Computed values

- gallium zinc oxide (amorphous, 1 Ga per 5 Zn), Zn atom (bonded to 3 O; to 4 O without the defect; 1.65 Å from the defect) at an O vacancy (charge 0; the missing O was bonded to 1 Ga and 2 Zn; nearest metals Zn at 1.6 Å, Zn at 1.6 Å, Ga at 1.6 Å, Zn at 3.2 Å and Zn at 3.4 Å): LAK on r2SCAN geometries (remark: such values missed their lab check; a learned potential made the glass) zinc-67 quadrupolar coupling C_Q 40.1 MHz